Calculated properties

r2SCAN+rVV10 run on K2HfP2 in Ibam finished: magnetic moment = 0.0 Bohr magnetons per atom
DFT (r2SCAN) run on intermetallic Li2LaPd in Cmcm, no. 63 finished: magnetic moment = 0.0 Bohr magnetons per atom
DFT (PBE) run on lutetium yttrium carbide (LuY2C6) in I4/mmm, no. 139, wavelength: 633, thickness: 10 finished: lowest principal plasma energy = 6.39 eV, energy width ΔE of the transparent range above the lowest plasmon resonance = 0.43 eV, reflectance at 633 nm = 94 %, quasi-static Q_LSPR (−ε_1/ε_2) at 633 nm = 10.56, L* = 96, a* = -11
r2SCAN+rVV10 run on SnKCsClF3 in Pnma, no. 62 finished: average volume per atom = 22 A^3/atom